crystal, system, method, "shortest interfacial F-Ge bond, adsorbate F to substrate Ge [angstrom]", "shortest interfacial F-H bond, adsorbate F to substrate H [angstrom]"
F2 on Ge(100)-(2×1) with each dimer atom capped by a single H, "coverage 0.78 per nm², reacted: split into HF (with H from the surface, unbound) and F (on Ge), 1 F-F bond opened", r²SCAN+rVV10, 1.81, 0.95